Crystal	Symmetry	Case	Functional	Remark	Result
La$_2$PtSn$_2$ (010)	No. 12	d$_{slab}$ = 4.6 Å	r²SCAN	-	density of states within about 0.2 eV of the Fermi level 0.654 states/eV per atom
TiAuAl (110)	No. 107	d$_{slab}$ = 8.3 Å	GGA-PBEsol	-	density of states within about 0.2 eV of the Fermi level 0.940 states/eV per atom
Au$_5$Ga$_2$Ge$_2$	No. 12	-	r²SCAN	-	density of states within about 0.2 eV of the Fermi level 0.360 states/eV per atom
Ru3PtGeSi3	-	(110) film, about 11 Å thick	HSE	-	density of states within about 0.2 eV of the Fermi level 0.221 states/eV per atom
ScPd$_7$Ge$_2$ (100)	No. 139	d$_{slab}$ = 6.0 Å	HSE	-	density of states within about 0.2 eV of the Fermi level 0.283 states/eV per atom
NbIr	P4/mmm	-	r²SCAN	-	density of states within about 0.2 eV of the Fermi level 0.755 states/eV per atom; mean Fermi velocity 6.562 10⁵ m/s
CaCoMnGe$_2$	No. 119	-	r²SCAN	doubtful	density of states within about 0.2 eV of the Fermi level 0.332 states/eV per atom; spin polarisation near the Fermi level -0.41 %; largest spin moment on one atom 3.212 μB
MoPt3Cu2	P4/mmm	(110) surface, 11.7 Å film	HISS	-	density of states within about 0.2 eV of the Fermi level 0.553 states/eV per atom
RhSn$_4$ (010)	No. 68	d$_{slab}$ = 11.5 Å	HSE	-	density of states within about 0.2 eV of the Fermi level 0.343 states/eV per atom
Sc$_4$Pt$_2$CuZn	-	(11-20)-oriented slab, approximately 9 Å thick, {110} in cubic notation	r²SCAN	-	density of states within about 0.2 eV of the Fermi level 0.796 states/eV per atom
Ti$_3$Zn$_2$N (001)	No. 213	d$_{slab}$ = 6.8 Å	HSE	-	density of states within about 0.2 eV of the Fermi level 0.567 states/eV per atom
SrTaIr (100)	No. 129	d$_{slab}$ = 11.3 Å	vdW-DF2	-	density of states within about 0.2 eV of the Fermi level 0.964 states/eV per atom